Simulation summary

Hg2Zn4S3Se3 in P3m1, Cd substituting for Hg (site 2 of 2), 1 in 8; DD-r2SCANH; computed widest gap near the Fermi level: 1.844 eV; computed gap between filled and empty levels: 1.844 eV
HfZrCSb in #186, neutral Cᵢ, 32-atom cell; BLYP; density of states within about 0.4 eV of the Fermi level: 0.454 states/eV per atom
α-UO3 in P-3m1, (10-10) surface, 13.0 Å film; HSE06; surface energy: 0.61 J/m²
Sr5MgIn4 in P4/mmm, (110) surface, 11.4 Å film; SCAN+rVV10; work function: 3.01 eV
Pb3O4 in Pbam, P substituting for O (3-fold site), 1 in 16; r²SCAN (remark: doubtful: the moment doesn't fit the electron count, so bands are partly filled on this k-mesh); net spin moment of the cell: 0.875 μB; largest spin moment on one atom: 0.294 μB
ScBiO4 in P2/c, (001) surface, 5.3 Å film; HSE06; ionization energy: 8.12 eV
NbMoSe₄ (niobium molybdenum selenide), neutral Va_{Mo} in a sheet, 36-atom cell; optB88-vdW; density of states within about 0.4 eV of the Fermi level: 0.547 states/eV per atom
double perovskite La₂CoPtO₆(010) surface, 8.7 Å film; optB88-vdW (remark: doubtful: it includes the strain energy of another functional's geometry); surface energy: 1.29 J/m²